First-principles data

MnCu4Au in F-43m by DFT (r2SCAN) → E_f -0.06 eV/atom